{"formula": "MgZr3Ni8(0001) surface", "sg": "R3m", "case": "no spin", "xc": "r2SCAN", "surface energy [J/m²]": 1.98}
{"formula": "Sc3IrC4(001) surface", "sg": "C2/m", "xc": "r2SCAN", "surface energy [J/m²]": 1.82}
{"formula": "NaLiBi2(221) surface", "sg": "P4/mmm", "xc": "r2SCAN", "remark": "perhaps lowered by a distortion", "surface energy [J/m²]": 0.36}
{"formula": "A15 Ta3Au(211) surface", "xc": "r2SCAN+rVV10", "surface energy [J/m²]": 2.75}
{"formula": "GaHf6N3(10-1) surface", "sg": "P21/m", "xc": "LDA", "surface energy [J/m²]": 2.14}
{"formula": "Hg8Cd7TiO16(20-1) surface", "sg": "C2/m", "xc": "r2SCAN", "remark": "may be polar", "surface energy [J/m²]": 0.50}
{"formula": "Ca3Pd2Cu(101) surface", "sg": "Pnma", "xc": "r2SCAN", "surface energy [J/m²]": 0.64}
{"formula": "tricalcium tellurate(10-2) surface", "sg": "P21/c", "xc": "r2SCAN", "surface energy [J/m²]": 1.25}
{"formula": "PtICl", "sg": "R-3m", "case": "(01-12) surface", "xc": "r2SCAN+rVV10", "surface energy [J/m²]": 0.15}
{"formula": "Sc4CoRu3", "sg": "I4/mmm", "case": "(213) surface", "xc": "r2SCAN", "surface energy [J/m²]": 2.04}
{"formula": "Zn2SnSiN4(210) surface", "sg": "Pc", "xc": "r2SCAN+rVV10", "remark": "may be polar", "surface energy [J/m²]": 2.08}
{"formula": "EuPd2Al3(30-31) surface", "sg": "P6/mmm", "xc": "r2SCAN", "surface energy [J/m²]": 1.26}